formula & symmetry & case & method & remark & result \\
\hline
Zr5Al3C (11-20) & P63/mcm & - & r2SCAN & - & work function 4.42 eV \\
Li2MgAl10O16F2 & P-3m1 & - & a learned potential, on a structure that the potential relaxed and DFT didn't & - & volume of the MLFF-optimized structure without DFT optimization 10.54 Å³ per atom; MLIP formation energy (MLIP-relaxed structure, no DFT relaxation) -3.404 eV per atom; ML-potential decomposition energy (negative if stable, structure relaxed by the potential and not by DFT) 52 meV/atom \\
Hf2Os4InSb & P4/mmm & - & r2SCAN & - & volume 16.7 Å³ per atom \\
MgNi2VW2O12 & P2/c & - & r2SCAN & - & density 6.72 g cm⁻³; E_compound − E_competing phases 53 meV/atom; atomisation energy per atom 5.79 eV per atom; density of states at the Fermi level 0.20 per eV per atom \\
Pb2Re2O7 pyrochlore & - & - & r2SCAN & - & maximum magnetic moment on an individual atom 1.07 Bohr magnetons; net magnetization 0.32 T; magnitude of the spin polarisation of the Fermi-level density of states 100 %; ferromagnetic stabilization energy relative to the lowest competing magnetic order 29 meV per magnetic atom \\
ZnV3O6 & R3 & (0001) surface & r2SCAN & on the V side of (0001), O next to V, H to O & r2SCAN final-state (FS) energy of H2O split into neighbouring adsorbates -1.01 eV \\
Cu24Ge7Te & Imm2 & - & r2SCAN & - & shear modulus 45 GPa; Young's modulus 122 GPa \\
ordered Hf0.25Zr0.75SnO3 & P1 & - & HSEsol & - & calculated Eg (direct) 2.61 eV; density 6.97 g cm⁻³; E_compound − E_competing phases 55 meV/atom \\
Mg6SeS5 & C2/m & - & HSE06 & - & calculated electronic band gap 3.53 eV \\
ScZr4N & C2/c & no spin & r2SCAN & - & volume 20.4 Å³ per atom \\
BaCeO3 & Pnma & (010) surface & r2SCAN & - & surface formation energy 0.83 J/m^2 \\
SrBi7V8O32 & P1 & - & HSE06 & - & calculated Eg^SOC 1.18 eV \\